DFT results

Q: What does DFT-r2SCAN give for a Ga atom (bonded to 4 O; to 5 O without the defect; 2.49 Å from the defect) at interstitial H (charge -1; as a hydroxyl; nearest metals Ga at 2.5 Å, Ga at 2.5 Å, In at 2.6 Å, In at 2.7 Å and In at 2.8 Å) in a-In–Ga–Zn–O with cation ratio In:Ga:Zn = 4:1:1 (remark: not checked against measurements; a learned potential made the glass; the structure isn't a minimum in HSE06; metals trap two of the electrons, and in HSE06 such forms are almost never as stable as charge +1; without the cell's charged background, about 0.2 eV higher per unit of positive charge; with the core hole its sign may differ)?
A: The Ga 1s XPS binding energy shift (initial-state approximation) referenced to the mean of all Ga sites in the defect-free film is 0.47 eV and the initial-state chemical shift of the Ga 1s XPS binding energy from the same atom's defect-free value is 0.54 eV.

Q: What does DFT-r2SCAN give for a Ga atom (neighbours O at 1.82, 1.85, 1.90 and 1.91 Å; nearest metal Ga at 3.02 Å; 2.16 Å from the defect) at an O vacancy (charge +2; the missing O was bonded to 2 Ga and 2 Zn; nearest metals Ga at 2.2 Å, Zn at 2.4 Å, Ga at 2.4 Å, Zn at 2.7 Å and Zn at 2.8 Å) in a-Ga-Zn-O (cation ratio Ga:Zn = 2:1) (remark: not checked against measurements; a learned potential made the glass; without the cell's charged background, about 0.2 eV higher per unit of positive charge; with the core hole its sign may differ)?
A: The Ga 1s XPS binding energy shift (initial-state approximation) referenced to the mean of all Ga sites in the defect-free film is 0.71 eV and the initial-state chemical shift of the Ga 1s XPS binding energy from the same atom's defect-free value is 0.67 eV.

Q: What does DFT-r2SCAN give for a Ga atom (bonded to 4 O; 2.93 Å from the defect) at an O vacancy holding two H (charge +2; as one H on metal and a hydroxyl; the missing O was bonded to 2 In and 1 Ga; nearest metals Ga at 1.8 Å, In at 2.1 Å, In at 2.5 Å, Ga at 2.9 Å and Zn at 3.1 Å) in a-In–Ga–Zn–O with cation ratio In:Ga:Zn = 2:3:1 (remark: not checked against measurements; a learned potential made the glass; without the cell's charged background, about 0.2 eV higher per unit of positive charge; with the core hole its sign may differ)?
A: The Ga 1s XPS binding energy shift (initial-state approximation) referenced to the mean of all Ga sites in the defect-free film is 0.03 eV and the initial-state chemical shift of the Ga 1s XPS binding energy from the same atom's defect-free value is 0.09 eV.

Q: What does DFT-r2SCAN give for a Ga atom (bonded to 5 O; 3.75 Å from the defect) at interstitial H (charge -1; as H on metal; nearest metals In at 1.8 Å, In at 2.0 Å, Zn at 2.4 Å, Zn at 2.7 Å and In at 3.2 Å) in amorphous In-Ga-Zn oxide (In:Ga:Zn = 2:1:2) (remark: not checked against measurements; a learned potential made the glass; usually not the lowest form at this charge; without the cell's charged background, about 0.2 eV higher per unit of positive charge; with the core hole its sign may differ)?
A: The Ga 1s XPS binding energy shift (initial-state approximation) referenced to the mean of all Ga sites in the defect-free film is -0.29 eV and the initial-state chemical shift of the Ga 1s XPS binding energy from the same atom's defect-free value is 0.06 eV.